DFT results

We ran r²SCAN+rVV10 on Na2AgSb (space group P63/mmc) and found that its ΔHf is -0.40 eV per atom.